Computed values

Zn₃Al in P6₃/mmc, #194; DFT-PBEsol (remark: without LO-TO splitting); highest zone-center phonon 268 cm-1
CsRbGeCl₄ in I4mm, #107, uniaxial strain ∥ [110]: +2%; DFT-r2SCAN (remark: without LO-TO splitting); highest zone-center phonon 210 cm-1
rock-salt ScSe in Fm-3m; DFT (LDA) (remark: without LO-TO splitting); highest zone-center phonon 257 cm-1
Be2Zn3CdSe2Te4 in C2, +2% uniaxial strain along [100], other dimensions held; DFT-PBEsol (remark: without LO-TO splitting); highest zone-center phonon 453 cm-1
MgPt5As in P4/mmm; vdW-DF-C09 (remark: without LO-TO splitting); highest zone-center phonon 300 cm-1
Al₅P₂As₂Sb in R3m, #160; GFN1-xTB (tight binding) (remark: without LO-TO splitting); highest zone-center phonon 460 cm-1
Mg₂HgSeTe₂ in Cm, #8, in the Cd₂HgSeTe₂ lattice; MACE-MPA-0 (machine-learned potential) (remark: without LO-TO splitting); highest zone-center phonon 240 cm-1
InGa₂Sb₃ in Imm2, #44; DFT-PBEsol (remark: without LO-TO splitting); highest zone-center phonon 215 cm-1
NaMgP in F4̄3m, #216, in the NaMgAs lattice; DFT-PBEsol (remark: without LO-TO splitting); highest zone-center phonon 229 cm-1
ScPt₂Cu in I4/mmm, #139; DFT-HSE06 (remark: without LO-TO splitting); highest zone-center phonon 248 cm-1
Nb₅VMo₂ in C2, #5, uniaxial strain ∥ [100]: -4.5%; PET-OMat-S (machine-learned potential) (remark: without LO-TO splitting); highest zone-center phonon 260 cm-1
tetragonal yttrium orthoniobate in I4₁/a, #88; DFT-PBEsol (remark: without LO-TO splitting); highest zone-center phonon 785 cm-1 [experimental value: YNbO4 (M fergusonite (monoclinic), C2/c): highest zone-centre phonon 832 cm⁻¹ (Raman-active modes only, Raman spectroscopy)]
Cu2ZnGeSeSTe2 in Cm; DFT-PBEsol (remark: without LO-TO splitting); highest zone-center phonon 300 cm-1
LaCuTe in P6̄m2, #187, in the LaPdTe lattice; DFT-PBEsol (remark: without LO-TO splitting); highest zone-center phonon 166 cm-1
SbAsO₄ in I4₁/a, #88; PET-OMAD-S (machine-learned potential) (remark: without LO-TO splitting); highest zone-center phonon 739 cm-1
calcium magnesium dioxide in Pmmn, #59; DFT-r2SCAN (remark: without LO-TO splitting); highest zone-center phonon 547 cm-1
Mg2Pb2SSe3 in P3m1; DFT-HSE06 (remark: without LO-TO splitting); highest zone-center phonon 317 cm-1
MgAuZn₂ in I4/mmm, #139, in the MgPdZn₂ lattice; DFT-PBEsol (remark: without LO-TO splitting); highest zone-center phonon 298 cm-1
Ga₂NAs in P3m1, #156, +1% isotropic strain within the (112̄0) plane; SevenNet-0 (machine-learned potential) (remark: without LO-TO splitting); highest zone-center phonon 452 cm-1
CsPdBr3 in C2/m; DFT-HSE06 (remark: without LO-TO splitting); highest zone-center phonon 266 cm-1
Mg₂Cd₃ZnS₆ in P4̄m2, #115; DFT-r2SCAN (remark: without LO-TO splitting); highest zone-center phonon 398 cm-1
CsBiSeTe in R3m, #160; PET-MAD-S 1.6 (machine-learned potential) (remark: without LO-TO splitting); highest zone-center phonon 138 cm-1
CrTiSi3C5 in P3m1, +1% biaxial strain in the (0001) plane, other dimensions held; CHGNet 0.3.0 (machine-learned potential) (remark: without LO-TO splitting); highest zone-center phonon 781 cm-1
IrRhIn2 in Fm-3m; DFT-PBEsol (remark: without LO-TO splitting); highest zone-center phonon 173 cm-1
Hf₃ZrTi₂Au₃Cu₃ in Cmm2, #35, uniaxial strain ∥ [001]: -1.2%; CHGNet 0.3.0 (machine-learned potential) (remark: without LO-TO splitting); highest zone-center phonon 185 cm-1
lanthanum zinc titanate in R3̄, #148; r2SCAN+D3(BJ)-ATM (remark: without LO-TO splitting); highest zone-center phonon 728 cm-1
Zr₅TaAu₂ in P4̄m2, #115; DFT-r2SCAN (remark: without LO-TO splitting); highest zone-center phonon 258 cm-1
Ti₂Pt₂NiCuAl₂ in P4̄m2, #115, at a pressure of 10 GPa; DFT-HSE06 (remark: without LO-TO splitting); highest zone-center phonon 375 cm-1
In₂SiS in R3̄m, #166; DFT-r2SCAN (remark: without LO-TO splitting); highest zone-center phonon 252 cm-1
Pb2Sn2HgS5 in Cm, +0.75% biaxial strain in the (010) plane; DFT-PBEsol (remark: without LO-TO splitting); highest zone-center phonon 305 cm-1
Sr2PdPtPb6 in Amm2, on the lattice of Sr2PdPtSn6; DFT-r2SCAN (remark: without LO-TO splitting); highest zone-center phonon 205 cm-1
ZrTaV₂Ge₂ in P4mm, #99; DFT-PBEsol (remark: without LO-TO splitting); highest zone-center phonon 327 cm-1